Calculated properties

| formula | space group | system | method | remark | energy cost of N2 loss [eV per molecule] |
|---|---|---|---|---|---|
| Ti4N5 | I4/m | species: N2, start: crystal | r²SCAN | the crystal is unstable | -0.03 |